Simulation summary

1. amorphous indium gallium zinc oxide with an atomic ratio of In:Ga:Zn = 1:1:4, metal atom (of those within 4 Å) whose 1s level changes most at interstitial H (charge +1): HSE06 on r2SCAN geometries (remark: such values missed their lab check, which had only other elements; a learned potential made the glass; most sites include a lasting rearrangement of the glass) mean magnitude of the ¹¹⁵In quadrupolar coupling constant C_Q over 5 sites where that atom is In 287 MHz, ¹¹⁵In quadrupole coupling e²qQ/h (C_Q), smallest magnitude among 5 sites occupied by In 228 MHz, maximum magnitude of the ¹¹⁵In quadrupolar coupling constant C_Q over 5 In sites 379 MHz, 1σ spread in the magnitude of C_Q(¹¹⁵In) across 5 In sites 58 MHz